First-principles data

HSE06-D3//r2SCAN+rVV10 predicts that Hf(NEtMe)4 adsorbed on amorphous Al2O3 with 7.2 OH per nm² (coverage 0.45 per nm², reacted: HfC12H33N4 (with H from the surface, on O)) (remark: not checked against measurements; one small patch, and a learned potential made the glass; the surface is metastable, as it has a lower form; other products may be lower) has an energy of reactive adsorption from the gas phase, negative for exothermic adsorption of -2.58 eV. PBEsol (partly with r2SCAN force constants) + T-matrix and Boltzmann transport predicts that Sb on Al's site in wurtzite AlN [P63mc] (charge -2, no free-carrier scattering, averaged over directions) (remark: the same calculation in r2SCAN missed its lab check on dopants that give free carriers; the defect's scattering is probably a little low; rough, as it's largely extrapolated to long waves; from a small supercell, whose images affect the defect strongly) has a lattice thermal conductivity at room temperature for a defect concentration of 1 × 10²¹ cm⁻³ of 19.8 W/mK. transition-state theory on optB88-vdW//r2SCAN+rVV10 predicts that the reaction Ru(acac)2(CO)2 → Ru(acac)2(CO)* + CO* (with further changes of bonds; Ru(acac)2(CO)2 = bis(acetylacetonato)dicarbonylruthenium) on clean C54-TiSi2(001) surface (1.57 nm² surface unit cell, gas-phase pressure of 10 Pa) (remark: r2SCAN+rVV10 missed its lab check on sticking probabilities; a lower path may exist; a lower, reacted state exists; includes a rearrangement of the surface; other bonds change too; the adsorbed molecule has a nearly broken bond; the product can fall back, so it assumes a further step that takes 1 s; the slab has a lower form; with estimated vibrations) has a log10 of the net rate per site in s⁻¹ at 150 °C, ignoring competing reactions of -14.5, a log10 of the net rate per site in s⁻¹ at 250 °C, ignoring competing reactions of -11.5, a log10 of the net rate per site in s⁻¹ at 350 °C, ignoring competing reactions of -9.6 and a log10 of the net rate per site in s⁻¹ at 450 °C, ignoring competing reactions of -8.2. ωB97X-D3(BJ) gives gaseous GeCl(OH)⁺ (doublet, cation of: chloro(hydroxo)germanium) a distance between the germanium and chlorine atoms of 2.065 angstrom, a distance between the germanium and oxygen atoms of 1.716 angstrom and a Cl–Ge–O angle of 115 degrees. r2SCAN+rVV10 predicts that HNMe2 adsorbed on hydroxylated bixbyite Y2O3(111), with 3.1 bridging OH per nm² (adsorbed without dissociation, 0.52/nm²) has a total Bader charge summed over the adsorbate atoms, net of nuclear charge of -0.02 e and a vacuum level shift upon adsorption of -0.13 eV. rev-vdW-DF2 gives the reaction Mo(CH2CHCH2)Cp(CO)* → MoCp(CO)* + CH2CHCH2* on Mo(321) (remark: this method puts whole depositions too far uphill) a reaction energy for separately adsorbed reactants and products of -0.73 eV. scalar-relativistic r2SCAN predicts that a two-atom system of uncharged Sc and Sr in free space (lowest electronic state obtained, classical binary collision, repulsive part of the potential only, energy in the centre-of-mass frame) (remark: not checked against measurements) has a σ_MT(E = 100 eV) of 4.28 Å², a σ_MT(E = 300 eV) of 2.54 Å², a σ_MT(E = 1000 eV) of 1.28 Å² and a σ_MT(E = 3000 eV) of 0.615 Å². HSE06-D3(BJ)//r2SCAN+rVV10 with a ωB97M-V cluster correction gives the reaction SnH4(g) → SnH3* + H* (dissociative adsorption) at the two atoms of one dimer (bare Si and bare Si) on otherwise Cl-covered Si(001)-2×1 (2.36 nm² cell) (remark: r2SCAN+rVV10 missed its lab check on barriers) an E(TS) − E(adsorbed reactants) of 0.04 eV, a relative energy of the TS (separated reactants = 0) of -0.92 eV and an activation energy of the backward reaction of 1.89 eV.